Calculated properties

We ran r²SCAN on r²SCAN+rVV10 geometries on reacted Sn(NMe2)4 (split into C6H18N3Sn (on Ru) and C2H6N (on Ru)) on Ru(0001) slab with an ordered (2×2) overlayer of O adatoms in threefold hcp positions (¼ monolayer) (coverage = 0.99/nm2) (remark: other products may be lower) and found that its work function (WF) of the surface with the adsorbed species is 3.86 eV.